First-principles data

LiFeOF$_2$ (space group C2/c, monoclinic) was studied in PBEsol+DMFT at 600 K, paramagnetic, where its largest unscreened (instantaneous) local moment along one axis within DMFT equals 4.82 μB, its largest long-lived local moment along one axis in paramagnetic DMFT equals 4.80 μB and its DMFT band gap in the paramagnetic phase equals 4.24 eV.

CaNi$_4$O$_8$ (space group R$\bar{3}$m, rhombohedral) was studied in PBEsol+DMFT at 600 K, paramagnetic, where its largest unscreened (instantaneous) local moment along one axis within DMFT equals 1.84 μB, its largest long-lived local moment along one axis in paramagnetic DMFT equals 1.78 μB and its DMFT bandgap E$_g$ in the PM phase equals 0.8 eV.

Within PBEsol+DMFT at 600 K, paramagnetic, Li2Mn3O7 (space group P-1) is found to have a largest unscreened (instantaneous) local moment along one axis within DMFT of 3.14 μB, a largest long-lived local moment along one axis in paramagnetic DMFT of 2.94 μB and a DMFT bandgap E$_g$ in the PM phase of 2.1 eV.

Within PBEsol+DMFT at 600 K, paramagnetic, Li$_3$MnSbO$_6$ (space group C2, monoclinic) is found to have a largest unscreened (instantaneous) local moment along one axis within DMFT of 3.19 μB, a largest long-lived local moment along one axis in paramagnetic DMFT of 2.99 μB and a DMFT bandgap E$_g$ in the PM phase of 2.7 eV.

Within PBEsol+DMFT at 600 K, paramagnetic, Ag$_2$MnF$_6$ (space group P$\bar{3}$, trigonal) is found to have a largest unscreened (instantaneous) local moment along one axis within DMFT of 3.10 μB, a largest long-lived local moment along one axis in paramagnetic DMFT of 2.98 μB and a DMFT band gap in the paramagnetic phase of 2.16 eV.

hexagonal CsNiF3 (space group P63/mmc) was studied in r²SCAN+DMFT at 600 K, paramagnetic, where its largest unscreened (instantaneous) local moment along one axis within DMFT equals 1.95 μB, its largest long-lived local moment along one axis in paramagnetic DMFT equals 1.93 μB and its DMFT band gap in the paramagnetic phase equals 8.07 eV.

In the lab, Mn0.5Cd0.5S (alloy) shows an optical gap of 2.24 eV (powder, direct-gap plot, (αhν)^2, diffuse reflectance Tauc plot). Within r²SCAN+DMFT at 600 K, paramagnetic, CdMnS2 (space group P3m1) is found to have a largest unscreened (instantaneous) local moment along one axis within DMFT of 4.79 μB, a largest long-lived local moment along one axis in paramagnetic DMFT of 4.77 μB and a DMFT band gap in the paramagnetic phase of 2.44 eV.

Within PBEsol+DMFT at 600 K, paramagnetic, Fe2P2O7 (space group P-1) is found to have a largest unscreened (instantaneous) local moment along one axis within DMFT of 3.90 μB, a largest long-lived local moment along one axis in paramagnetic DMFT of 3.90 μB and a DMFT band gap in the paramagnetic phase of 4.4 eV.